Simulation summary

When the gas-phase reaction Ni(Me-amd)2 → Ni(Me-amd)(CH3) + CH3NCNCH3 (Me-amd: N,N'-dimethylacetamidinate) is calculated with transition-state theory on CCSD(T)//PBE0-D3(BJ) with Lindemann falloff (remark: the same calculation in ωB97M-V missed its lab check on main-group rates; the saddle lies below the separated products; the program warned about an electronic state; a ground state's spin is unsure; a bond opens before this saddle, over an unknown barrier; the products need a change of spin), the log10 of the upper limit to the rate constant in s⁻¹ at 300 °C in 100 Pa of N2 is -5.4.
When the gas-phase reaction CHCNH2 → CHCNH + H is calculated with a collision-limit estimate on ωB97M(2)//PBE0-D3(BJ) with Lindemann falloff (remark: not checked against measurements), the log10 of the upper limit to the rate constant in s⁻¹ at 300 °C in 100 Pa of N2 is -17.9.